First-principles data

At the r2SCAN level, CrLu3Mg2S8 in R-3m, rhombohedral shows an in-plane (ab) hole effective mass of 1.2 m0 and an effective hole mass along the crystallographic c axis of 2.8 m0.
At the r2SCAN level, CuGeIn2O6 in P1, triclinic shows a hole effective mass at 11° from the normal to the ac plane of 5.7 m0, a hole effective mass along a direction 16° from [1−1−1] of 14 m0 and a hole mass 23° off the a-axis of 19 m0.
At the r2SCAN+rVV10 level, Ba4BiP2 in I-42d, tetragonal shows an enthalpy of formation of -1.2 eV atom⁻¹.
At the r2SCAN shifted to the HSE06 gap level, Ca2F7Na2 in P-4m2, tetragonal shows a no(589 nm) of 1.40 and a c-axis refractive index at 589 nm of 6.26.
According to r2SCAN, N6Na3NpU2 in C2/m, monoclinic has an absolute local spin moment on U including SOC of 0.65 Bohr magnetons, an absolute local spin moment on Np including SOC of 2.09 Bohr magnetons and a net spin moment with SOC of 3.69 μB per formula unit.
According to r2SCAN, AgLa2Mg in P4/mmm, tetragonal has an EFG Vzz (La) of 3.69 ×10²¹ V/m², a La-site field-gradient asymmetry parameter of 0.00, a magnitude of the La quadrupole coupling constant of 18.4 MHz, a highest-frequency La NQR line of 3.94 MHz, an EFG Vzz (Mg) of 0.56 ×10²¹ V/m² and a Mg-site field-gradient asymmetry parameter of 0.00.
At the r2SCAN level, Ag2NaS4U in I-4m2, tetragonal shows an average Bader volume of Na of 8.1 Å³, an average Bader volume of Ag of 18.9 Å³, an average Bader volume of U of 18.5 Å³ and an average Bader volume of S of 25.2 Å³.
At the r2SCAN level, FeMgRh2 in P4/mmm, tetragonal shows a Fermi-level density of states of 0.29 per eV per atom.